Calculated properties

Calculations on an O vacancy holding one H (charge -1; with two electrons trapped on metals) in a-In–Ga–Zn–O with cation ratio In:Ga:Zn = 2:1:2 with DFT (r2SCAN) (remark: not checked against measurements; a learned potential made the glass; without the cell's charged background, about 0.2 eV higher per unit of positive charge; with the core hole its sign may differ; most sites may ionize in a larger cell; some sites aren't minima in HSE06; some sites include a lasting rearrangement of the glass; most sites are probably less stable than at charge +1) yield an initial-state O 1s core-electron binding energy shift (ΔCEBE) from the same atoms in the defect-free host, averaged over O within 4 Å of the defect, mean of 10 sites sampled of -0.03 eV, a defect-induced change in the average initial-state 1s binding energy of the same oxygen atoms within 4 Å of the defect (minimum across 10 sites) of -0.15 eV and an initial-state O 1s BE shift (avg. over O within 4 Å of the defect vs. same atoms without it, max. of 10 sites) of 0.10 eV.
With DFT (r2SCAN), we obtain for an O atom (bonded to 2 Ga and 1 Zn; 2.62 Å from the defect) at an O vacancy (charge +2; the missing O was bonded to 1 In, 1 Ga and 2 Zn; nearest metals Zn at 1.9 Å, Ga at 2.4 Å, Zn at 2.5 Å, In at 2.6 Å and Ga at 3.4 Å) in am-InGaZnO₄ (remark: not checked against measurements; a learned potential made the glass; includes a lasting rearrangement of the glass; without the cell's charged background, about 0.2 eV higher per unit of positive charge; with the core hole its sign may differ) an O 1s XPS binding energy shift (initial-state approximation) referenced to the mean of all O sites in the defect-free film of 0.02 eV and an initial-state O 1s core-level shift (CLS) from the same atom's binding energy in the pristine structure of 0.03 eV.
With DFT (r2SCAN), we obtain for an O atom (neighbours Ga at 1.84 Å (which has 4 O), Ga at 1.92 Å (4 O), In at 2.25 Å (6 O); 2.44 Å from the defect) at interstitial H (charge -1; as H on metal; nearest metals Ga at 1.6 Å, Ga at 2.5 Å, Ga at 2.5 Å, In at 2.9 Å and Ga at 3.2 Å) in indium gallium oxide (amorphous, 1 In per 1 Ga) (remark: not checked against measurements; a learned potential made the glass; usually not the lowest form at this charge; without the cell's charged background, about 0.2 eV higher per unit of positive charge; with the core hole its sign may differ) an O 1s XPS binding energy shift (initial-state approximation) referenced to the mean of all O sites in the defect-free film of 0.32 eV and an initial-state O 1s core-level shift (CLS) from the same atom's binding energy in the pristine structure of -0.52 eV.
With DFT (r2SCAN), we obtain for an O atom (bonded to 2 In and 1 Ga; 3.54 Å from the defect) at interstitial H (charge -1; as a hydroxyl; nearest metals Ga at 2.5 Å, Ga at 2.7 Å, In at 2.8 Å, In at 3.0 Å and Ga at 3.2 Å) in a-In–Ga–Zn–O with cation ratio In:Ga:Zn = 2:3:1 (remark: not checked against measurements; a learned potential made the glass; it may ionize in a larger cell; metals trap two of the electrons, and in HSE06 such forms are almost never as stable as charge +1; without the cell's charged background, about 0.2 eV higher per unit of positive charge; with the core hole its sign may differ) an O 1s XPS binding energy shift (initial-state approximation) referenced to the mean of all O sites in the defect-free film of -0.58 eV and an initial-state O 1s core-level shift (CLS) from the same atom's binding energy in the pristine structure of -0.31 eV.